PBEsol gives Zr5RuSb2 in I4/mcm a ΔEf of -0.6 eV per atom.
r²SCAN+rVV10 gives Ta2Pd3Se8 in Pbam a ΔEf of -0.7 eV per atom.
r2SCAN predicts that Li18Ta18CO36 in P-6m2 (no spin) has a ΔEf of -2.4 eV per atom.
HSE06+D3 gives Ga3AlN4 in Pm a ΔEf of -0.9 eV per atom.
r²SCAN+rVV10 predicts that Ag4SnSe5 in P2_1/c has a ΔEf of -0.2 eV per atom.
r²SCANh gives Bi3InNb12O36 in Cm a ΔEf of -2.6 eV per atom.
r2SCAN gives Hf2InB in P6_3/mmc a ΔEf of -0.5 eV per atom.
r²SCAN+rVV10 gives Zr2Nb2Pt in I4/mmm a ΔEf of -0.5 eV per atom.
r²SCAN+U+rVV10 predicts that spinel magnesium orthogermanate has a ΔEf of -2.7 eV per atom.
r²SCAN+rVV10 predicts that AcAlO3 in Pm-3m has a ΔEf of -3.7 eV per atom.
r²SCAN+rVV10 predicts that Rb4In2Te5 in P-1 has a ΔEf of -1.0 eV per atom.
r2SCAN gives Al2GeTe in I-42d a ΔEf of -0.3 eV per atom.
r²SCAN+rVV10 gives In2Te2Se in Cc a ΔEf of -0.5 eV per atom.
r²SCAN+U predicts that Sr2FeMoO6 in I4/m has a ΔEf of -2.6 eV per atom.
r2SCAN gives MoCrP2 in Pmn2_1 a ΔEf of -0.6 eV per atom.
r2SCAN gives Rb2MgWO2(AsO4)2 in P1 a ΔEf of -2.1 eV per atom.
r2SCAN gives La2ZrO5 in C2/c a ΔEf of -3.7 eV per atom.
r2SCAN gives Hf4Al3 in P6/mmm a ΔEf of -0.4 eV per atom.
r2SCAN gives Mo4Cr in I4/m a ΔEf of 0.1 eV per atom.
r2SCAN predicts that Al10Si2O19 in Pm has a ΔEf of -3.2 eV per atom.
r2SCAN gives Y16Rh15Sn in Fm-3m a ΔEf of -0.8 eV per atom.
r2SCAN gives La4N in Pm-3m (no spin) a ΔEf of -0.5 eV per atom.
r2SCAN predicts that Sc8OsIn23 in P4/mmm has a ΔEf of -0.4 eV per atom.
optB86b-vdW gives As2SeS2 in R-3m a ΔEf of -0.1 eV per atom.